Calculations on Au_Mg in magnesium hexafluorotitanate (MgTiF6) (space group R-3) (site fraction 1/4) with r²SCAN yield a lattice constant a of 5.206 Å, a lattice constant c of 13.66 Å and a mean distance from the doped site to its 6 nearest neighbours of 2.199 Å.

Calculations on Co2Pt3 (space group I4/mmm) with GGA-PBEsol yield a lattice constant a of 2.686 Å, a lattice constant c of 18.56 Å, a density of 17.44 g/cm³, a mean distance to the nearest neighbour of 2.597 Å and a shortest distance between two atoms of 2.587 Å.

With GGA-PBEsol, we obtain for Zr-site vanadium (13-fold site) in Zr3AgZn2 (space group P4/mmm) (site fraction 1/12) a lattice constant a of 3.028 Å, a lattice constant c of 11.71 Å, a mean distance from the doped site to its 13 nearest neighbours of 2.962 Å and a change in volume per atom of -2.203 %.

Calculations on Ta2Pt3S2Se8 (space group C2/m) with r²SCAN+D3(BJ) yield a lattice constant a of 22.23 Å, a lattice constant b of 3.584 Å, a lattice constant c of 8.370 Å, a density of 8.505 g/cm³, a mean distance to the nearest neighbour of 2.483 Å and a β of the conventional cell of 105.9 °.

With GGA-PBEsol, we obtain for Ca2Zn6Si3 (space group P31m) a lattice constant a of 7.403 Å and a lattice constant c of 4.069 Å.

With r²SCAN, we obtain for Cl_Se (site 2 of 4) in Zn7S3Se4 (space group R3m) (site fraction 1/12) a lattice constant a of 3.936 Å, a lattice constant c of 67.49 Å, a mean distance from the doped site to its 4 nearest neighbours of 2.560 Å and a change in volume per atom of 1.012 %.

With GGA-PBEsol, we obtain for Au substituting for Pd in SrPdF5 (space group C2/c) (25% Au) a lattice constant a of 9.569 Å, a lattice constant b of 6.541 Å, a lattice constant c of 8.606 Å, a mean distance from the doped site to its 6 nearest neighbours of 2.166 Å and a change in volume per atom of 2.922 %.

Calculations on Na3Sr3La3O2F16 (space group P1) (intermediate pair) with HSE yield a lattice constant a of 7.322 Å, a lattice constant b of 7.386 Å, a lattice constant c of 7.337 Å and a shortest distance between the two O atoms of 3.681 Å.

Calculations on Ca6Pd2Ge (space group P-62m) with r²SCAN yield a lattice constant a of 7.829 Å, a lattice constant c of 4.676 Å, a density of 3.518 g/cm³, a mean distance to the nearest neighbour of 3.046 Å and a shortest distance between two atoms of 2.941 Å.

With r²SCAN, we obtain for In2Al3As4Bi (space group I-4m2) a lattice constant a of 4.225 Å, a lattice constant c of 29.91 Å, a density of 5.096 g/cm³, a mean distance to the nearest neighbour of 2.543 Å and a mean distance from Al to its 4 nearest neighbours of 2.560 Å.

Calculations on IrCo2Ag (space group R-3m) with GGA-PBEsol yield a lattice constant a of 2.655 Å, a lattice constant c of 51.33 Å, a density of 13.29 g/cm³, a mean distance to the nearest neighbour of 2.507 Å and a shortest distance between two atoms of 2.394 Å.

With r²SCAN+rVV10, we obtain for As_Te (site 2 of 4) in ordered W0.5Mo0.5STe (space group Pm) (site fraction 1/8) a lattice constant a of 5.773 Å, a lattice constant b of 3.331 Å, a lattice constant c of 13.44 Å, a mean distance from the doped site to its 3 nearest neighbours of 2.548 Å and a change in volume per atom of -2.295 %.